crystal, system, method, remark, result
amorphous-phase InGaZnO₄, "Ga atom (bonded to 4 O; 2.39 Å from the defect) at interstitial H (charge -1; as a hydroxyl; nearest metals Zn at 2.3 Å, Ga at 2.4 Å, Zn at 2.6 Å, Ga at 2.7 Å and Zn at 2.7 Å)", LAK on r2SCAN geometries, "such values missed their lab check; a learned potential made the glass; the structure isn't a minimum in HSE06; it may ionize in a larger cell; metals trap two of the electrons, and in HSE06 such forms are almost never as stable as charge +1; includes a lasting rearrangement of the glass", quadrupole coupling C_Q of ⁷¹Ga 26.0 MHz
"In-Ga-Zn oxide (amorphous, 1:2:1 metal atomic ratio)", "Ga atom (bonded to 4 O; 2.99 Å from the defect) at an O vacancy holding one H (charge +1; as H on metal; the missing O was bonded to 1 In, 2 Ga and 1 Zn; nearest metals Zn at 1.9 Å, In at 2.0 Å, Ga at 2.4 Å, Ga at 2.9 Å and Ga at 3.2 Å)", HSE06 on r2SCAN geometries, such values missed their lab check; a learned potential made the glass; includes a lasting rearrangement of the glass, quadrupole coupling C_Q of ⁷¹Ga 13.2 MHz
"indium gallium oxide (amorphous, 1 In per 1 Ga)", "Ga atom (bonded to 4 O; 2.83 Å from the defect) at an O vacancy holding one H (charge +1; as H on metal; the missing O was bonded to 1 In and 2 Ga; nearest metals Ga at 1.8 Å, Ga at 2.2 Å, In at 2.5 Å, Ga at 2.8 Å and In at 3.6 Å)", LAK on r2SCAN geometries, such values missed their lab check; a learned potential made the glass, quadrupole coupling C_Q of ⁷¹Ga 30.0 MHz
"indium gallium oxide (amorphous, 1 In per 5 Ga)", "Ga atom (bonded to 4 O; 3.74 Å from the defect) at an O vacancy holding one H (charge -1; as H on metal; the missing O was bonded to 3 Ga; nearest metals Ga at 2.1 Å, Ga at 2.2 Å, Ga at 2.3 Å, Ga at 3.1 Å and Ga at 3.7 Å)", DFT-r2SCAN, "such values missed their lab check; a learned potential made the glass; metals trap two of the electrons, and in HSE06 such forms are almost never as stable as charge +1; includes a lasting rearrangement of the glass", quadrupole coupling C_Q of ⁷¹Ga -11.6 MHz; field-gradient asymmetry η 0.43
"In-Ga-Zn oxide (amorphous, 2:1:1 metal atomic ratio)", "Ga atom (bonded to 5 O; to 4 O without the defect; 2.62 Å from the defect) at interstitial H (charge +1; as a hydroxyl; nearest metals In at 2.6 Å, Ga at 2.6 Å, In at 2.6 Å, Ga at 2.6 Å and In at 2.9 Å)", DFT-r2SCAN, such values missed their lab check; a learned potential made the glass; includes a lasting rearrangement of the glass, quadrupole coupling C_Q of ⁷¹Ga 9.4 MHz; field-gradient asymmetry η 0.74
"In-Ga-Zn oxide (amorphous, 1:3:2 metal atomic ratio)", "Ga atom (bonded to 4 O; 3.16 Å from the defect) at an O vacancy holding one H (charge -1; as H on metal; the missing O was bonded to 1 Ga and 3 Zn; nearest metals Ga at 1.6 Å, Zn at 1.6 Å, Ga at 2.0 Å, Ga at 3.2 Å and Ga at 3.3 Å)", HSE06 on r2SCAN geometries, "such values missed their lab check; a learned potential made the glass; it may ionize in a larger cell; metals trap two of the electrons, and in HSE06 such forms are almost never as stable as charge +1; the sign means little, as η is near 1", quadrupole coupling C_Q of ⁷¹Ga -10.2 MHz
amorphous-phase Ga₂O₃, "Ga atom (bonded to 4 O at 1.80 to 1.86 Å), quenched sample no. 2, free of defects", r2SCAN with semicore states, such values missed their lab check; a learned potential made the glass, quadrupole coupling C_Q of ⁷¹Ga 12.5 MHz
"In-Ga-Zn oxide (amorphous, 1:1:2 metal atomic ratio)", "Ga atom (bonded to 4 O at 1.81 to 1.90 Å), quenched sample no. 3, free of defects", r2SCAN with semicore states, such values missed their lab check; a learned potential made the glass, quadrupole coupling C_Q of ⁷¹Ga 33.3 MHz
"indium gallium oxide (amorphous, 1 In per 2 Ga)", "Ga atom (bonded to 4 O; 3.05 Å from the defect) at interstitial H (charge -1; as a hydroxyl; nearest metals Ga at 2.3 Å, Ga at 2.6 Å, Ga at 2.7 Å, In at 2.8 Å and Ga at 3.1 Å)", DFT-r2SCAN, "such values missed their lab check; a learned potential made the glass; metals trap two of the electrons, and in HSE06 such forms are almost never as stable as charge +1; includes a lasting rearrangement of the glass", quadrupole coupling C_Q of ⁷¹Ga -17.6 MHz; field-gradient asymmetry η 0.28
"gallium zinc oxide (amorphous, 5 Ga per 1 Zn)", "Ga atom (bonded to 5 O at 1.87 to 2.16 Å), quenched sample no. 1, free of defects", r2SCAN with semicore states, such values missed their lab check; a learned potential made the glass, quadrupole coupling C_Q of ⁷¹Ga 17.1 MHz
"In-Ga-Zn oxide (amorphous, 1:1:4 metal atomic ratio)", "Ga atom (bonded to 4 O at 1.79 to 1.89 Å), quenched sample no. 3, free of defects", LAK on r2SCAN geometries, "such values missed their lab check; a learned potential made the glass; the sign means little, as η is near 1", quadrupole coupling C_Q of ⁷¹Ga 11.1 MHz
"In-Ga-Zn oxide (amorphous, 3:1:2 metal atomic ratio)", "Ga atom (bonded to 4 O; 3.25 Å from the defect) (the lower in coupling of 2 such) at interstitial H (charge -1; as a hydroxyl; nearest metals Zn at 2.2 Å, In at 2.5 Å, In at 2.7 Å, Ga at 3.3 Å and Ga at 3.3 Å)", DFT-r2SCAN, "such values missed their lab check; a learned potential made the glass; the structure isn't a minimum in HSE06; it may ionize in a larger cell; metals trap two of the electrons, and in HSE06 such forms are almost never as stable as charge +1; includes a lasting rearrangement of the glass", quadrupole coupling C_Q of ⁷¹Ga -16.0 MHz; field-gradient asymmetry η 0.49
"In-Ga-Zn oxide (amorphous, 2:1:2 metal atomic ratio)", "Ga atom (with a share of the trapped electrons; neighbours O at 1.86, 1.93 and 1.96 Å; nearest metal In at 2.70 Å; 1.8 Å from the defect) at an O vacancy (charge 0; the missing O was bonded to 3 In and 1 Ga; nearest metals Ga at 1.8 Å, In at 2.0 Å, In at 2.4 Å, In at 2.5 Å and Ga at 3.5 Å)", HSE06 on r2SCAN geometries, such values missed their lab check; a learned potential made the glass, quadrupole coupling C_Q of ⁷¹Ga -14.6 MHz; field-gradient asymmetry η 0.33
"In-Ga-Zn oxide (amorphous, 2:1:3 metal atomic ratio)", "Ga atom (bonded to 4 O; 3.69 Å from the defect) at interstitial H (charge +1; as a hydroxyl; nearest metals Zn at 2.5 Å, Zn at 2.5 Å, In at 2.7 Å, Zn at 2.7 Å and In at 3.0 Å)", HSE06 on r2SCAN geometries, such values missed their lab check; a learned potential made the glass, quadrupole coupling C_Q of ⁷¹Ga -13.7 MHz
amorphous In-Ga-Zn oxide (In:Ga:Zn = 1:4:1), "Ga atom (bonded to 4 O; 3.60 Å from the defect) at an O vacancy holding one H (charge +1; as H on metal; the missing O was bonded to 3 Ga; nearest metals Ga at 1.8 Å, Ga at 2.0 Å, Ga at 2.1 Å, Ga at 2.8 Å and Ga at 3.4 Å)", LAK on r2SCAN geometries, such values missed their lab check; a learned potential made the glass, quadrupole coupling C_Q of ⁷¹Ga -17.0 MHz
amorphous In-Ga-Zn oxide (In:Ga:Zn = 2:2:1), "Ga atom (bonded to 6 O; 3.76 Å from the defect) at interstitial H (charge -1; as H on metal; nearest metals Zn at 1.9 Å, In at 1.9 Å, In at 2.1 Å, In at 3.2 Å and In at 3.3 Å)", LAK on r2SCAN geometries, such values missed their lab check; a learned potential made the glass; usually not the lowest form at this charge, quadrupole coupling C_Q of ⁷¹Ga 9.2 MHz